Calculated properties

ScInSe2 (P-3m1, trigonal) by PET-MAD-S 1.6 (machine-learned potential) => incompressibility 38 GPa
BiI2 (C2/m) by PBEsol+D3 => incompressibility 25 GPa
HfBi (P213) by HSE12 => incompressibility 107 GPa
Nb2Mn (I4/mmm) by PET-OMat-S (machine-learned potential) => incompressibility 183 GPa
CaAgGe (P63/mmc) by PET-OMat-S (machine-learned potential) => incompressibility 49 GPa
ZrRh5 (Cmmm, orthorhombic) by MACE-MPA-0 (machine-learned potential) => incompressibility 224 GPa
FeAlSn (I4mm, tetragonal) by DFT (r2SCAN) => incompressibility 125 GPa
ZnZrO3 (Pnma) by rigid-ion Morse (force field) => incompressibility 117 GPa